Within r²SCAN, Pt7HfCa2P3 (I-4m2) is found to have a L* value of 75, a CIE a* of 1, a b* (CIELAB color) of 3 and a chroma in the CIE L*a*b* colour space of 3. SnZrSc2N (P4/mmm) was studied in r²SCAN, where its L* value equals 70, its CIE a* equals 12, its b* (CIELAB color) equals 5 and its chroma in the CIE L*a*b* colour space equals 13. Within r²SCAN, HfCu2Si (Cmcm) is found to have a L* value of 77, a CIE a* of 1, a b* (CIELAB color) of 2 and a chroma in the CIE L*a*b* colour space of 3. Within r²SCAN, Pt2Si3 (P63/mmc) is found to have a L* value of 71, a CIE a* of 3, a b* (CIELAB color) of 2 and a chroma in the CIE L*a*b* colour space of 3. Within r²SCAN, Ti3AlN (C2/m) is found to have a L* value of 77, a CIE a* of 0.00, a b* (CIELAB color) of 2 and a chroma in the CIE L*a*b* colour space of 2. ZnCuSrGe2 (I-4m2) was studied in r²SCAN, where its L* value equals 73, its CIE a* equals 1, its b* (CIELAB color) equals -5 and its chroma in the CIE L*a*b* colour space equals 5. Within r²SCAN, Ga5CoTb (P4/mmm) is found to have a L* value of 78, a CIE a* of 0.00, a b* (CIELAB color) of -7 and a chroma in the CIE L*a*b* colour space of 7. Within r²SCAN, Rh5CrTi6 (Cmmm) is found to have a L* value of 81, a CIE a* of -2, a b* (CIELAB color) of 10 and a chroma in the CIE L*a*b* colour space of 10. Within r²SCAN, GaZn3Pd4Sr2 (P-4m2) is found to have a L* value of 85, a CIE a* of -2, a b* (CIELAB color) of 11 and a chroma in the CIE L*a*b* colour space of 11. Within r²SCAN, Cu3RhBa2Sb4 (P-4m2) is found to have a L* value of 70, a CIE a* of 4, a b* (CIELAB color) of -1 and a chroma in the CIE L*a*b* colour space of 4. Within r²SCAN, Ru5Ta2TiB2 (P4/mbm) is found to have a L* value of 80, a CIE a* of -1, a b* (CIELAB color) of -1 and a chroma in the CIE L*a*b* colour space of 2. Within r²SCAN+rVV10, Bi2Y6AsTe3 (C2/m) is found to have a L* value of 62, a CIE a* of -3, a b* (CIELAB color) of -4 and a chroma in the CIE L*a*b* colour space of 5. ZnPd2Ca (R-3m) was studied in r²SCAN, where its L* value equals 75, its CIE a* equals 1, its b* (CIELAB color) equals 3 and its chroma in the CIE L*a*b* colour space equals 3. Y2Ru3IrGe4 (P-4m2) was studied in r²SCAN, where its L* value equals 73, its CIE a* equals -5, its b* (CIELAB color) equals 6 and its chroma in the CIE L*a*b* colour space equals 8. Within r²SCAN+rVV10, SnAlSe2 (I4/mcm) is found to have a L* value of 60, a CIE a* of 7, a b* (CIELAB color) of 2 and a chroma in the CIE L*a*b* colour space of 7. Within r²SCAN, AlAg2Sc (P63/mmc) is found to have a L* value of 77, a CIE a* of 0.00, a b* (CIELAB color) of 2 and a chroma in the CIE L*a*b* colour space of 2. La4B4Br5 (C2/m) was studied in r²SCAN+rVV10, where its L* value equals 60, its CIE a* equals -14, its b* (CIELAB color) equals 12 and its chroma in the CIE L*a*b* colour space equals 19. Within r²SCAN, AlMg3Ca2 (R-3m) is found to have a L* value of 88, a CIE a* of 1, a b* (CIELAB color) of 12 and a chroma in the CIE L*a*b* colour space of 12. Within r²SCAN, Np3Se4 (I-43d) is found to have a L* value of 58, a CIE a* of 3, a b* (CIELAB color) of 1 and a chroma in the CIE L*a*b* colour space of 3. Within r²SCAN+rVV10, copper indium telluride (Pmn21) is found to have a L* value of 61, a CIE a* of 5, a b* (CIELAB color) of -5 and a chroma in the CIE L*a*b* colour space of 7. Within r²SCAN, Nb8Hf (C2/m) is found to have a L* value of 78, a CIE a* of 3, a b* (CIELAB color) of -1 and a chroma in the CIE L*a*b* colour space of 3. Cu5Mg7Y (Imm2) was studied in r²SCAN, where its L* value equals 83, its CIE a* equals 6, its b* (CIELAB color) equals 4 and its chroma in the CIE L*a*b* colour space equals 7. Within r²SCAN, Ti12Nb6Ir (R-3) is found to have a L* value of 83, a CIE a* of 0.00, a b* (CIELAB color) of 2 and a chroma in the CIE L*a*b* colour space of 2. EuRhAl4Si2 (P4/mmm) was studied in r²SCAN, where its L* value equals 77, its CIE a* equals 0.00, its b* (CIELAB color) equals 1 and its chroma in the CIE L*a*b* colour space equals 1. Within r²SCAN, AlGaPt (F-43m) is found to have a L* value of 93, a CIE a* of -8, a b* (CIELAB color) of 27 and a chroma in the CIE L*a*b* colour space of 28. RhLa2Si3 (Fmmm) was studied in r²SCAN, where its L* value equals 75, its CIE a* equals 0.00, its b* (CIELAB color) equals 3 and its chroma in the CIE L*a*b* colour space equals 4. Within r²SCAN, RuNb2Zr2 (I4/mmm) is found to have a L* value of 81, a CIE a* of -1, a b* (CIELAB color) of 2 and a chroma in the CIE L*a*b* colour space of 2. Within r²SCAN, SnAg2La (Fm-3m) is found to have a L* value of 79, a CIE a* of 3, a b* (CIELAB color) of 6 and a chroma in the CIE L*a*b* colour space of 7. Within r²SCAN, Cu5Al (Cmmm) is found to have a L* value of 86, a CIE a* of 6, a b* (CIELAB color) of 26 and a chroma in the CIE L*a*b* colour space of 26. Within r²SCAN, PtRuHf2 (Cmcm) is found to have a L* value of 77, a CIE a* of 1, a b* (CIELAB color) of 5 and a chroma in the CIE L*a*b* colour space of 5. Within r²SCAN, InZnY (Imm2) is found to have a L* value of 75, a CIE a* of 1, a b* (CIELAB color) of 3 and a chroma in the CIE L*a*b* colour space of 4. Within r²SCAN, Pd6Ba2GeB (R-3m) is found to have a L* value of 77, a CIE a* of -3, a b* (CIELAB color) of 10 and a chroma in the CIE L*a*b* colour space of 10.